Sr₃Ba₃P₃ICl₂ in Cm
functional: r2SCAN
average high-frequency dielectric constant: 4.987
zero-frequency electronic refractive index (directional average): 2.233